First-principles data

formula  system  theory  remark  result
3-layer stack of MoSi2N4 in AbBcBbA BcCaCcB CaAbAaC stacking  anion positions in capital letters, lowest atomic plane first  r2SCAN+rVV10  not checked against measurements  interlayer binding energy (per interface) 26.75 meV/Å²; electrostatic potential step (vacuum above minus below) 260.9 mV; out-of-plane 2D polarization (positive upward) 2.310 pC/m
a bilayer of H-WSTe (S-W-Te from the bottom) on WSe2 sliding from AbA BcB to AbA CaC stacking  sites lettered from the bottom, anions in capitals, strained to a common lattice  LDA  not checked against measurements; the LDA lacks long-range dispersion  interlayer binding energy (in AbA BcB stacking) 13.83 meV/Å²
bilayer of α-In2Se3-type Ga2Se3 (fourfold side up) on α-In2Se3-type Ga2Se3 (fourfold side down) sliding from AbBcA BcAaB to AbBcA CaBbC stacking  anion positions in capital letters, lowest atomic plane first  rev-vdW-DF2  not checked against measurements; sensitive to the choice of valence shells  interlayer binding energy (in AbBcA BcAaB stacking) 18.13 meV/Å²; peak interlayer shear stress (out of AbBcA BcAaB stacking) 426 MPa
parallel bilayer of SnSe2 sliding from AbC AbC to AbC BcA stacking  anion positions in capital letters, lowest atomic plane first  optB86b-vdW  not checked against measurements; sensitive to the choice of valence shells  interlayer binding energy (in AbC AbC stacking) 21.40 meV/Å²; sliding barrier (out of AbC AbC stacking) 40.26 meV per unit cell; sliding barrier per area (out of AbC AbC stacking) 3.168 meV/Å²; sliding barrier (out of AbC BcA stacking) 5.25 meV per unit cell; peak interlayer shear stress (out of AbC AbC stacking) 556 MPa